DFT results

When the IrCo2NiGa4(11-20) surface (#166) (4.1 Å thick film) is calculated with PBEsol, the density of states within about 0.2 eV of the Fermi level is 1.016 states/eV per atom and the largest spin moment on one atom is 0.541 μB.
We ran BEEF-vdW on O substituting for N (site 6 of 6) in Sc3GaAl2N6 (P3m1) (1 in 18) (remark: doubtful: it includes the strain energy of another functional's geometry) and found that its substitution energy is -1.17 eV.
We ran TM on the (100) surface of TlSe-type InGaSe2 (I4/mcm) (12.2 Å film) and found that its calculated band gap is 0.00 eV.
When a sheet of ZnTe (R-3m) (3 layers) is calculated with LDA (VWN), the calculated smallest direct gap is 0.677 eV. When bulk ZnTe (zinc blende, F-43m) is measured, the band gap is 2.25 eV.
We ran LDA on the (111) surface of Fe3As (Pm-3m) (8.3 Å film) and found that its work function is 4.84 eV.
We ran LDA on TaV4Pd (#65) and found that its density of states within about 0.4 eV of the Fermi level is 1.019 states/eV per atom.
When Hf3PAs (#63) is calculated with r2SCAN, the formation energy is -0.91 eV per atom.
When Y6ScGaN8 (#166) is calculated with r2SCAN+rVV10, the calculated widest gap near the Fermi level is 0.673 eV and the calculated gap between filled and empty levels is 0.673 eV.
When GaNbO4 (I41md) is calculated with HSE06, the calculated widest gap near the Fermi level is 3.519 eV and the calculated gap between filled and empty levels is 3.519 eV.
We ran OFR2 on BaSrSnBiO6 (#216) and found that its volume is 15.1 Å³ per atom.
We ran BLYP on Cs3H2F (#71) and found that its bulk modulus is 12 GPa.
We ran r2SCAN on a neutral gallium-on-aluminum antisite (site 1 of 3) in Sr2ZnGa3Al4 (#115) (40-atom simulation cell) and found that its mean outward shift of the defect site's first shell of neighbours is 0.003 Å and its largest shift of a host atom is 0.019 Å.
When the (100) surface of Si2GeSn (Ama2) (8.0 Å film, hydrogen-capped) is calculated with HLE17, the ionization energy is 5.98 eV.
When W2IrRh3Al2 (#107) is calculated with PET-MAD-S 1.6 (machine-learned potential), the volume is 14.0 Å³ per atom.
We ran mBEEF on a (100) slab of TaSiP (≈8-Å-thick layer with the outermost Ta substituted by Nb, indices in the ordered crystal's lattice basis) and found that its density of states within about 0.2 eV of the Fermi level is 0.363 states/eV per atom.
We ran vdW-DF-cx on nickel on the copper site in NbCo2Cu (#225) (1/8 substitution) and found that its density of states within about 0.4 eV of the Fermi level is 0.718 states/eV per atom.
We ran HSE06 on a neutral Sc vacancy in Sc3RuCoGa4 (P3) (27-atom cell, from the pure elements) (remark: doubtful: it includes the strain energy of another functional's geometry) and found that its formation energy is 3.59 eV.
When HgZn4S2Te3 (#8) is calculated with HSE06, the shortest distance between two atoms is 2.362 Å.
We ran PBEsol on a (100) slab of Ba2Au5Ga (≈10-Å-thick layer with the outermost Au substituted by Cu, indices in the ordered crystal's lattice basis) and found that its mean distance to the nearest neighbour is 2.671 Å, its height between the outermost atoms is 8.796 Å and its distance from a replaced site to the nearest atom of the rest of the film is 2.593 Å.
When SrYPt2Ga2 (#12) is calculated with HSE06, the density of states within about 0.4 eV of the Fermi level is 0.496 states/eV per atom.
We ran HSE06 on a neutral Si vacancy (next to 4 Si) in Sn4GeSi3 (R3m) (32-atom cell, from the pure elements) (remark: doubtful: it includes the strain energy of another functional's geometry) and found that its formation energy is 2.05 eV.
When the SrMg2PtGe(100) surface (#107) (6.6 Å thick film) is calculated with PET-MAD-S 1.6 (machine-learned potential), the surface energy is 1.07 J/m².
When lutetium on the niobium site in L12 NbRu3 (1/8 substitution) is calculated with HSE06, the density of states within about 0.4 eV of the Fermi level is 0.865 states/eV per atom.
When Sr2IrPtSn4 (#38) is calculated with SevenNet-l3i5 (machine-learned potential), the volume is 25.3 Å³ per atom.